Compound  Case  Theory  Remark  Mixing enthalpy ΔH_mix with respect to SnGeSe4 and SnGeTe4 in the same 2D structure [meV atom⁻¹]
SnGeTe2Se2  sheet  DFT-PBE  doubtful: it includes the strain energy of another functional's geometry  30.70